Simulation summary

With PBE+D3, we obtain for GeSiO4 [P21] a conduction-band effective mass of 0.62 m_e.
With PBE0, we obtain for orthorhombic Ga3PSb2 [Imm2] a computed minimum direct band gap of 1.698 eV.
Calculations on HfO2 [P42/nmc] with PBEsol (remark: doubtful: it includes the strain energy of another functional's geometry) yield an E_f of -3.52 eV atom⁻¹. Measurements on HfO2 (phase not stated) find a formation enthalpy of -271 kcal/mol (298 K).
Calculations on hexagonal Pb4Hg3InNa8 [P-6m2] (biaxial ε∥ = +3%, (0001) plane) with LDA yield an electronic density of states near the Fermi level (within about 0.4 eV) of 0.266 states/eV per atom, an E(ε) − E(0) of 11.69 meV per atom and a mean in-plane normal stress in the tension-positive convention of 2.260 GPa.